Simulation summary

Task: estimate the optPBE-vdW result for tetragonal zirconium germanate (ZrGeO4) in I41/amd, no. 141 ((001) plane strained biaxially by -0.5%).
Answer: ΔE vs. the undeformed cell 0.739 meV per atom and direction-averaged in-plane stress σip (positive for tension) -1.643 GPa

Q: What does PET-OMAD-S (machine-learned potential) give for tetragonal Al4Pt in I4/mmm, no. 139?
A: The cell volume per atom is 15 Å^3/atom.

Task: estimate the hybrid DFT (HSE06) result for tetragonal CuPd5Ti2 in I4/mmm, no. 139 (remark: doubtful: the cell and its end members may not have kept one structure).
Answer: energy of mixing ΔE_mix (reference states: TiPd3 and TiCu3, both in space group Pm-3m) -32.81 meV per atom

Q: What does DFT (r2SCAN) give for hexagonal O2SnZn in P63mc, no. 186?
A: The harmonic average of the effective mass of holes over crystal directions is 0.815 m₀.

Q: What does hybrid DFT (HSE06) give for trigonal ClF2Na3 in P-3m1, no. 164?
A: The computed Eg^dir is 5.361 eV.

Task: estimate the DFT-PBEsol result for cubic dicobalt silicide (Co2Si) in Fm-3m, no. 225 ((001) plane strained biaxially by +1%) (remark: without LO-TO splitting).
Answer: ω_max(Γ) 428 cm-1

Task: estimate the vdW-DF3-opt2 result for CoGaGe in F-43m.
Answer: DOS within ~0.2 eV of EF 0.672 states/eV per atom and mean Fermi speed 5.806 10⁵ m/s

Task: estimate the BLYP result for tetragonal CoPtSi4 in P4/mmm, no. 123 (under 9 GPa).
Answer: DOS within ~0.2 eV of EF 0.224 states/eV per atom

Task: estimate the DFT (r2SCAN) result for TiNb2Au9 in P-3m1.
Answer: lowest q = 0 optical phonon frequency ν_opt (minus sign if imaginary) 36.06 cm-1

Q: What does AK13 give for orthorhombic MoO8V2 in Cmm2, no. 35 (uniaxial strain ∥ [001]: +2%)?
A: The computed electronic band gap is 1.4 eV.

Q: What does r2SCAN+rVV10 give for TiAu5 in Cmmm?
A: The ΔEf is -0.2 eV/atom.

Q: What does PET-OMat-S (machine-learned potential) give for hexagonal silver(I) fluoride (AgF) in P63/mmc, no. 194 (+2.4% equibiaxial strain in (0001), other strain components zero)?
A: The ΔE vs. the undeformed cell is 5.075 meV per atom and the direction-averaged in-plane stress σip (positive for tension) is 2.128 GPa.